DFT results

LiTlPuCl6 (P-31c)
functional: r²SCAN+U
lithium electric field gradient (Vzz): 0.008 ×10²¹ V/m²
asymmetry parameter of the electric field gradient at Li: 0.89
abs(CQ) for Li: 0.0074 MHz
highest Li NQR frequency: 0.0042 MHz
thallium electric field gradient (Vzz): -3.78 ×10²¹ V/m²
asymmetry parameter of the electric field gradient at Tl: 0.24

AlCsF₆K₂ (P2₁/c, no. 14)
functional: r2SCAN
average atomic basin volume of cesium from Bader analysis: 35.1 Å3
average atomic basin volume of potassium from Bader analysis: 19.4 Å3
average atomic basin volume of aluminum from Bader analysis: 3.0 Å3
average atomic basin volume of fluorine from Bader analysis: 15.8 Å3